Formula  Space group  Case  Method  Remark  Result
IrCo4Al5  P4/mmm  (101) surface, 11.2 Å film  HSE12s  doubtful: it includes the strain energy of another functional's geometry  surface energy σ 0.1 J m⁻²
Y4Ni3Bi8  P-4m2  -  r2SCAN meta-GGA  -  N(E) within ~0.4 eV of E_F 0.543 states/eV per atom
Ga3NiPt4Sr2  #115  -  r2SCAN meta-GGA  -  N(E) within ~0.4 eV of E_F 0.541 states/eV per atom
AuK2I3Br2  #2  -  mBEEF  doubtful  electron band mass 0.13 m_e
(11-20)-oriented In3Pd2 surface  #164  6.8 Å film  DFT (PBEsol)  -  surface energy σ 1.0 J m⁻²
(1 0 0)-oriented CuAu4 surface  #87  6.4 Å film  vdW-DF-cx  -  WF 4.9 eV
(10-10)-oriented Al6PdLa2 surface  #164  5.2 Å film  HISS  doubtful  WF 2.6 eV
Ga3IrCa  #107  -  r2SCAN meta-GGA  -  E_f -0.6 eV atom⁻¹
WC-type RuB  -  silver on the ruthenium site, 1 in 18  DFT-LDA  -  N(E) within ~0.4 eV of E_F 0.356 states/eV per atom
(0 1 0)-oriented InZr4Sc surface  #65  14.1 Å film  HSE06 hybrid DFT  -  calculated VBM–CBM gap 0.0 eV
AuScOSe  #4  neutral vacant gold site (2-fold site), 32-atom cell  r2SCAN meta-GGA  doubtful  calculated width of the largest electronic gap close to E_F 1.391 eV
Y2Rh2In  Immm  (010) surface, 11.6 Å film  r2SCAN meta-GGA  -  N(E) within ~0.2 eV of E_F 0.634 states/eV per atom